Calculated properties

We ran optB88-vdW on rev-vdW-DF2 geometries on an ordered monolayer of the amine C10H6F17N (R-NH2 → RNH2*, R = 1H,1H,2H,2H-perfluorodecyl) on pristine m-HfO2(001) (1-molecule cell, 3.79 molecules/nm²) (remark: not checked against measurements) and found that its grafting energy per molecule from the vapour onto the ungrafted surface (favourable when negative) is -2.73 eV.
We ran B3LYP-D4/C-PCM on the first transition state in the aqueous oxidation of the Si-H bond of Si(OSiH3)(SiH3)(OH)-H (a cluster model of silicon with oxygen) by peracetic acid (3 further explicit waters, etchant at 1 mol/L, multistep oxidation; at this point: Si-O forms and 2 H transfers) and found that its length of the Si–H bond to the leaving group is 1.489 Å, its magnitude of the imaginary frequency ν‡ is 519 1/cm, its incipient Si–O bond length is 1.957 Å and its angle θ between the incipient bond and the bond to the leaving group (LG) is 77 °.
We ran HSE06 + a hydrogenic model with r2SCAN's band mass on Ge on Ga's site in β-Ga2O3 (space group C2/m) (on the 4i site with 4 O neighbours at a mean 1.85 Å) (remark: the host's gap may be too narrow; this method missed its lab check) and found that its (+/0) defect level above the top of the valence band is 4.19 eV and its (+/0) defect level below the bottom of the conduction band is 0.03 eV. Experimentally, Ga2O3 (β, C2/m) has a defect level below the conduction band of 30 meV (for Ge, shallow donor, temperature-dependent Hall effect) and a defect level below the conduction band of 17.5 meV (for Ge, donor).
We ran HSE06 on r2SCAN geometries on a Zn atom (neighbours O at 1.94, 1.98 and 2.02 Å; nearest metal Ga at 2.84 Å; 2.06 Å from the defect) at an O vacancy holding one H (charge 0; as H on metal; the missing O was bonded to 1 In, 1 Ga and 2 Zn; nearest metals Ga at 1.8 Å, Zn at 2.1 Å, In at 2.4 Å, Zn at 2.5 Å and Ga at 3.5 Å) in a-InGaZnO4 obtained at a quenching rate of 3 K ps⁻¹ (remark: not checked against measurements; a learned potential made the glass; it may ionize in a larger cell; the isotropic part lacks core polarization; this form is never the stable one in HSE06) and found that its a_iso(⁶⁷Zn) is 215 MHz, its zinc-67 principal hyperfine parameter A of smallest magnitude is 205 MHz, its ⁶⁷Zn hyperfine coupling A_yy (intermediate-magnitude principal value) is 206 MHz and its ⁶⁷Zn hyperfine coupling A_zz (largest-magnitude principal value) is 234 MHz.
We ran r2SCAN+rVV10 on the removal of one surface atom as AgCl(g) on Cl-adsorbed Ag(111) (θ = 10.4 Cl/nm², initially adsorbate-free surface) (0.86 nm^2 surface supercell) (remark: not checked against measurements; a rebuilt layer, which a real surface needn't reach; an upper bound) and found that its removal energy at the easiest site found, with any ligands taken from the surface is 2.40 eV.
When gaseous WCl (name: tungsten monochloride) is calculated with ωB97M-V without VV10//ωB97X-D3(BJ), the permanent dipole moment is 3.25 D.
When an O atom (bonded to 2 In and 2 Zn; 3.60 Å from the defect) at an O vacancy (charge 0; the missing O was bonded to 3 In; nearest metals In at 1.3 Å, In at 2.2 Å, In at 3.0 Å, Zn at 3.3 Å and In at 3.3 Å) in a-InGaZnO (In:Ga:Zn = 5:1:6) is calculated with HSE06 on r2SCAN geometries (remark: such values missed their lab check; a learned potential made the glass; includes a lasting rearrangement of the glass), the C_Q(¹⁷O) is -1.21 MHz.
When hydrogen interstitial (H_i) in amorphous In-Zn oxide with In:Zn = 2:1 (O–(3 In, 1 Zn) sites, mean value) is calculated with r2SCAN (remark: a learned potential made the glass; not checked against measurements), the relative site energy versus the average O site (q = +1) is 0.08 eV.
When polar orthorhombic (Pca21) ZrO2 with Cd on 6.25% of the cation sites and compensating vacancies on 3.12% of the O sites (stress-free, one quasi-random Zr30Cd2O62 cell, single domain, axis 1 the long one and 3 along the polarization as counted from fluorite) is calculated with LDA (remark: not checked against measurements), the piezo coefficient d33 is -2.9 pm/V, the piezo coefficient d31 is 0.9 pm/V, the piezo coefficient d32 is -3.8 pm/V, the piezo coefficient d15 is -0.3 pm/V, the piezo coefficient d24 is 8.9 pm/V and the clamped-film piezoelectric coefficient d33,f along c is -3.94 pm/V.
When the gas-phase ion-pair formation e⁻ + SnHMe → SnH⁺ + CH3⁻ + e⁻ is calculated with B2GP-PLYP-D3(BJ)//ωB97X-D3(BJ) (remark: not checked against measurements), the thermochemical reaction threshold ΔE(0 K) is 9.57 eV.
When Cu at the Ir(111)/TaN(0001) coincidence interface with Ta-terminated WC-type TaN (preferred site, area per solute 1.02 nm², surface cell ratio 16:13, relative rotation 13.9°, residual TaN strain 2.7% / 2.7%) is calculated with r2SCAN (remark: an idealized interface, with no sites tried inside the TaN), the distance from the Cu solute to the nearest Ir atom is 2.66 Å, the net Bader charge of the Cu solute is 0.38 e, the local magnetic moment of the Cu solute from Hirshfeld analysis is 0.00 μB and the copper solute atomic volume from Voronoi analysis is 14.5 Å³.
When a perovskite (BaTiO3)_8 cell with Al occupying 1 and Ta occupying 1 of the Ti positions (zero-stress geometry with Cm symmetry, lowest-energy atomic arrangement found, axes chosen so that a_pc ≤ b_pc ≤ c_pc) is calculated with PBEsol (remark: not checked against measurements), the cell length a is 3.982 Å, the b lattice parameter is 3.982 Å, the lattice parameter c is 3.990 Å, the cell volume divided by the number of formula units is 63.25 Å³, the mean angle subtended at a shared anion by adjacent octahedral cations is 175.2 ° and the largest absolute difference between a cell angle and 90° is 0.1 °.
When the aqueous cleavage of the Si-Si bond of Si(OH)3-SiH3 (a cluster model of silicon) by HF2⁻ (6 further explicit waters, etchant at 1 mol/L, associative path) is calculated with PBE0-D3(BJ)/SMD//B3LYP-D4 (remark: this method missed its lab check), the ΔG of the reactant complex vs. separated reactants (25 °C) is 6.3 kJ/mol, the ΔG of TS1 for Si-F bond formation at 25 °C with respect to the separate reactants is 57.1 kJ/mol, the ΔG(separated reactants → intermediate adduct) at 25 °C is 43.0 kJ/mol, the G(TS2) − G(separated reactants) for Si–Si breaking with 2 H transfers at 25 °C is 61.7 kJ/mol and the Gibbs free energy change from the separated reactants to the product complex at 25 °C is -92.0 kJ/mol.
When the OsBr2 + Br channel of gas-phase OsBr3 dissociation is calculated with CCSD(T)//ωB97X-D3(BJ) (remark: not checked against measurements), the bond dissociation energy (BDE) at 0 K is 2.49 eV.
We ran B2GP-PLYP-D3(BJ)//ωB97X-D3(BJ) on the gas-phase dissociative electron attachment e⁻ + Hf(NH2)(NMe2)3 → Hf(NH2)(NMe2)2⁻ + NMe2 (remark: not checked against measurements) and found that its thermochemical reaction threshold ΔE(0 K) is 3.90 eV.
We ran optB88-vdW//rev-vdW-DF2 on the reaction RuCl4* + AlCl2* → AlCl3* + RuCl3* on Al-terminated RuAl(100) (remark: the same calculation in rev-vdW-DF2 missed its lab check; the saddle is only one stage's, and another may be higher; DFT didn't follow the whole path) and found that its activation barrier with respect to the separately adsorbed reactants is 0.22 eV.
We ran ωB97M-V//r2SCAN+rVV10 with a CCSD(T) cluster correction on the etch step (*Ge)(*Si)SiF2 + HF(g) → (*Si)SiF3 + *GeH (HF breaking the Si-Ge back bond; once the site has reacted with 1 F2; Ge in place of one of the site's Si neighbours) on F-terminated Si(100)-(2×1), one F per dimer atom (1.18 nm^2 surface supercell) (remark: r2SCAN+rVV10 missed its lab check on barriers) and found that its forward activation barrier starting from the adsorbed reactant is 1.66 eV, its energy of the transition state relative to the isolated reactants is 1.35 eV, its backward reaction barrier is 2.47 eV and its max_(i<j) (E_j − E_i) along the reaction path is 1.66 eV.
When a neutral Ni atom interacting with a neutral Ta atom in vacuum (lowest-energy electronic state found) is calculated with scalar-relativistic r2SCAN, the HOMO energy at 0.35 Å is -6.82 eV, the HOMO energy at 0.4 Å is -6.59 eV, the HOMO energy at 0.45 Å is -5.54 eV, the HOMO energy at 0.5 Å is -4.76 eV, the HOMO energy at 0.6 Å is -4.32 eV and the HOMO energy at 0.7 Å is -3.86 eV.
We ran r2SCAN ΔSCF on a Si atom (bonded to 4 O at 1.62 to 1.67 Å; 5.0 Å into the amorphous SiO2 from the electrode's outer plane) in a stack of Ru(0001)/amorphous SiO2/Ru(0001) with an excess of 1.1 O atoms nm⁻² (remark: atoms' shifts narrowly missed their lab check; one small model of the interface; the shift's zero is unsure by a few tenths of an eV; the frozen core made Si's shifts 12% too large in test molecules) and found that its Si 2p core-level shift with respect to the mean binding energy in a-SiO2 3–5.5 Å from the metal is -0.20 eV.
When the gas-phase dissociative ionization e⁻ + MeC≡CMe → CH3CC + CH3⁺ + 2 e⁻ (parent molecule: 2-butyne) is calculated with r2SCAN-D4//ωB97X-D3(BJ), the thermochemical reaction threshold ΔE(0 K) is 15.29 eV.
When the CH3C(O)OOH + GeF3(SnH3) reaction yielding CH3COOH + GeF3(OSnH3) in water (1 M undissociated species in pure water, implicit solvent only) is calculated with PBE0-D3(BJ)/SMD//B3LYP-D4 (remark: checked against only a few measurements), the Gibbs free energy change for the reaction at 25 °C is -308.5 kJ/mol.
We ran transition-state theory on r2SCAN+rVV10 on (cyclopentadienyl)tris(dimethylamido)hafnium adsorbed on a full inhibitor layer of 1,2,4-triazole (bound by triazole → C2H3N3*; 2.7 per nm²), less one molecule per cell, on clean (110) surface of tungsten (surface cell area 1.48 nm², p = 10 Pa) (remark: not checked against measurements; with estimated vibrations) and found that its log₁₀ of the equilibrium fractional surface coverage of the undissociated molecule at 250 °C, reactions excluded is 0.0.
When the reaction O-H* + SnI4 → O-SnI3* + HI (first ligand exchange) on hydroxylated rutile SnO2(110) with 4.7 terminal OH and 4.7 bridging OH per nm² (periodic surface cell, 1.29 nm²) is calculated with HSE06-D3(BJ)//r2SCAN+rVV10 (remark: not checked against measurements; includes a rearrangement after desorption; other bonds change too; sensitive to the slab's thickness), the ΔE_des of the gaseous product is -0.06 eV.
We ran r2SCAN+rVV10 on a surface O atom (bonded to Si, and to C of the adsorbate; 2.1 Å below the adsorbate-free surface's top heavy atom) beside reacted butanal (inserted into a surface Si-O bond) on amorphous SiO2 with 4.1 F atoms/nm² (coverage 0.69 × 10¹⁴ cm⁻²) (remark: one small patch, and a learned potential made the glass; the surface is metastable, as it has a lower form; other products may be lower) and found that its r(O-Si) is 1.61 Å and its surface–adsorbate O–C bond length is 1.41 Å.
When an extra Li atom in amorphous SrTiO3 (charge +1, mean over cells) is calculated with r2SCAN (remark: not checked against measurements; a learned potential made the glass), the energy barrier to migrate 10 Å from the most stable site is 1.45 eV.
We ran rev-vdW-DF2 on the reaction SiBr* → Br* + Si* on Mo(321) (remark: not checked against measurements) and found that its reaction energy relative to isolated adsorbed species, without coadsorbate interactions is -2.18 eV.
When Be-Hf co-doped wurtzite AlN with 12.5% Be and 12.5% Hf on the cation sites (zero pressure, one Al36Be6Hf6N48 SQS) is calculated with LDA (remark: the same calculation in r2SCAN+rVV10 missed its lab check; linear only in small fields), the squared thickness-mode coupling factor k_t² is 16.6 %.
When polar orthorhombic (Pca21) HfO2 with La on 3.12% of the cation sites, Sc on 3.12% of the cation sites and compensating vacancies on 1.56% of the O sites (stress-free, one quasi-random Hf30LaScO63 cell, single domain, axis 1 the long one and 3 along the polarization as counted from fluorite) is calculated with HSE06 (remark: not checked against measurements), the e33 is -1.32 C/m², the e31 is -1.77 C/m², the e32 is -1.53 C/m², the e15 is -0.32 C/m² and the e24 is 0.46 C/m².
We ran r2SCAN+rVV10//rev-vdW-DF2 on the reaction Ni(tmeda)Cl* + Al(C2H5)3Cl* → Ni(tmeda)(C2H5)Cl* + Al(C2H5)2Cl* on Al/Ni-terminated NiAl(110) (tmeda: tetramethylethylenediamine) (remark: this method puts whole depositions too far uphill) and found that its reaction energy relative to isolated adsorbed species, without coadsorbate interactions is 0.29 eV.
When N2 adsorbed on IrAl(110) exposing both Al and Ir atoms is calculated with optB88-vdW//rev-vdW-DF2 (remark: the same calculation in rev-vdW-DF2 missed its lab check), the E_ads (negative if bound) is -0.55 eV and the formation energy relative to NH3(g) and H2(g) is 1.00 eV.
We ran ωB97X-D3(BJ) on gaseous TiCp2 (name: bis(cyclopentadienyl)titanium) and found that its vibrational zero-point energy is 4.584 eV.
We ran rev-vdW-DF2//r2SCAN+rVV10 on the reaction AsH3(g) + H* → AsH2* + H2(g) (exchange with a surface group; the molecule's H atom bonds to the surface group's H atom, and the rest of the molecule stays on the surface) at a surface P atom on In0.5Ga0.5P(001) 2×2 surface under H coverage (a single H on every dimer, surface cell of 1.28 nm²) (remark: not checked against measurements; one random arrangement of the alloy) and found that its binding energy before reaction (negative if bound) is -0.29 eV, its reaction energy with both reactants and products at infinite separation is 0.28 eV, its reaction energy ΔE, separated reactants → adsorbed products (before desorption) is 0.24 eV and its ΔE_des of the gaseous product is 0.04 eV.